Sc2Rh5CuB2 (P4/mbm): calculated and measured properties

### Lattice constant c
| source | value | notes |
|---|---|---|
| r2SCAN | 3.047 Å | calculated |
| experiment | 3.029 Å | 298 K |

### Lattice constant a
| source | value | notes |
|---|---|---|
| r2SCAN | 9.216 Å | calculated |
| experiment | 9.267 Å | 298 K |